Computed values

PBEsol on HSE06 geometries run on C-type Y2O3, nitrogen–vacancy defect pair (N(O)–V(O)), q = +2, S = 1/2, approximately C1 symmetry finished: summed spin population Σρ(N) = 0.79 electrons, summed spin population Σρ(O) = 0.17 electrons, summed spin population Σρ(Y) = 0.03 electrons
HSE06 run on β-Si3N4 (P63/m), Pd on Si's site, charge -3, spin 1/2, about C1 symmetry finished: summed spin population Σρ(N) = 0.29 electrons, summed spin population Σρ(Pd) = 0.66 electrons, summed spin population Σρ(Si) = 0.05 electrons